Computed values

Calculations on a zinc atom occupying an indium lattice site in a sheet of InGaTe2 (1 out of 9) with HISS yield a computed largest energy gap near the Fermi level of 1.597 eV and a largest single-site spin moment (m_max) of 0.104 μ_B.

Calculations on Hf4ZrC5 in I4/mmm with PBEsol yield an elastic stiffness constant C33 of 532.0 GPa, an elastic stiffness constant C44 of 170.8 GPa, a Hill-averaged Poisson ratio of 0.198, a polycrystalline longitudinal elastic wave velocity vl of 6.516 km s⁻¹, a transverse sound velocity vt of the polycrystalline aggregate of 3.998 km s⁻¹ and a Debye temperature from elastic constants of 568.8 K.

With r²SCAN, we obtain for a gallium atom occupying an indium lattice site in Pd2InO4 in C2/c, #15 (1 out of 4) an energy of substitution of 0.31 eV.

Calculations on a neutral O vacancy (site 1 of 3) in SrGa2O4 in Ama2 (42-atom cell) with HSE06 yield a mean outward relaxation of the nearest neighbours around the defect of -0.299 Å and a largest atomic shift in the host crystal of 0.346 Å.

Calculations on a neutral palladium-on-tin antisite in LaPdSn in P31m, #157 (27-atom simulation cell) with r²SCAN yield a mean outward relaxation of the nearest neighbours around the defect of -0.018 Å and a largest atomic shift in the host crystal of 0.154 Å.

Calculations on the neutral hydrogen vacancy (site 2 of 3) in MnC6N6H8O2 in C2/m, #12 (46 atoms per supercell, pure elements as reference) with GAM (remark: doubtful: it includes the strain energy of another functional's geometry) yield a formation energy of 1.87 eV.

Calculations on the (100) face of MgLaRhGe2 in I-4m2, #119 (12.5 Å thick layer) with r²SCAN yield a mean NN distance of 2.649 Å, a distance between the top and bottom atomic planes of the slab of 10.81 Å and a closest atom–atom distance of 2.464 Å.

With r2SCAN+D3(BJ), we obtain for a 2D sheet of Sn4PtS10 in C2/m, #12 (layer number N = 1) an ionization potential (IP) of 6.73 eV.